r2SCAN predicts that SrIr (space group P6_3/mmc) has a DOS at the Fermi level (SOC included) of 0.27 per eV per atom. r2SCAN gives Ca2Pt5Ag5 (space group Pmmm) a DOS at the Fermi level (SOC included) of 0.35 per eV per atom.